- Cs4ZnSb2 in R-3m: an optimally tuned hybrid (PBE-based) SR exact-exchange weight from optimal tuning 26.9 %, quadratic spread of the Wannier function used to tune the functional 5.21 Å²
- CdIn2SnP4 in I-4: an optimally tuned hybrid (PBE-based) SR exact-exchange weight from optimal tuning 22.2 %, quadratic spread of the Wannier function used to tune the functional 3.42 Å²